With HSE06-D3(BJ)//r²SCAN+rVV10, we obtain for the reaction AsH3 → AsH2* + H* (with the H going to the surface's O, opening one of the surface's Si-O bonds) on amorphous SiO$_{2}$ dried to 1.4 free OH per nm², with strained Si atoms exposed (1.45 nm² surface unit cell) (remark: r2SCAN+rVV10 missed its lab check on barriers; one patch of a glass that a learned potential made; the slab has a lower form) an activation barrier from the adsorbed state of 1.10 eV and a ΔE‡ relative to the separated reactants of 0.59 eV. With r²SCAN+rVV10, we obtain for the etch step (*Si)2(*SiBr)SiBr + H2O(g) → (*Si)2SiBr(OH) + *SiHBr (H2O breaking the Si-Si dimer bond) on dimerized Si(100)-(2×1) with one terminal Si-Br bond per dimer atom (1.18 nm² supercell) (remark: this method missed its lab check on barriers) an activation energy from the adsorbed state of 1.73 eV, a saddle-point energy relative to the separated-reactant asymptote of 1.54 eV and a reverse activation barrier of 1.41 eV. With r²SCAN+rVV10, we obtain for the reaction Si-H* + HfCl4 → Si-Cl* + HfHCl3 on 2×1 reconstruction of the Si$_{0.5}$Ge$_{0.5}$ (100) surface terminated with one hydrogen per dimerized atom (1.22 nm² surface unit cell) (remark: this method missed its lab check on barriers; one random arrangement of the alloy) an activation barrier from the adsorbed state of 1.16 eV and a ΔE‡ relative to the separated reactants of 0.65 eV. Calculations on the etch step (*N)2(*NH)SiH + HF(g) + H2O(g) → (*N)2SiHF···*NH2 + H2O(g) (HF adding across the Si-N back bond (to *NH), with H2O as the proton's relay) on NH$_{2}$/NH-terminated β-Si$_{3}$N$_{4}$(0001) (6.0 NH$_{2}$/nm², 6.0 NH/nm²) (1.50 nm² supercell) with rev-vdW-DF2//r²SCAN+rVV10 (remark: r2SCAN+rVV10 missed its lab check on barriers) yield an activation energy from the adsorbed state of 0.77 eV, a saddle-point energy relative to the separated-reactant asymptote of -0.30 eV, an energy barrier for the back reaction from the adsorbed product complex of 0.34 eV and a maximum energy increase from any state to any later state along the reaction path, counting desorption of 1.04 eV. Calculations on the etch step *IrF4 + *F → IrF5(g) (the Ir is an adatom, and takes F from the terrace) on Ir(111) with 3.9×10¹⁴ F/cm² on its terrace (surface unit cell of 1.02 nm²) with rev-vdW-DF2//r²SCAN+rVV10 (remark: not checked against measurements) yield a ΔE‡ of 0.71 eV and an energy barrier of the back reaction from the adsorbed products of 0.43 eV.